According to r2SCAN molecular dynamics, the recoil ejection of Cl from the surface of Si0.5Ge0.5(100)-(2×1), with one Cl on each dimer atom (kick 50° from the outward normal at a random open azimuth to the Cl atom, which has 1 Cl-Ge bond to the surface and is outermost, 1.22 nm² cell at 0 K, one trajectory after a recoil of 5.251 eV) has a rise of the Cl (at 16.89 fs) of 0.54 Å, a rise of the Cl (at 39.75 fs) of 1.03 Å, a rise of the Cl (at 69.73 fs) of 1.51 Å and a rise of the Cl (at 102.16 fs) of 2.01 Å.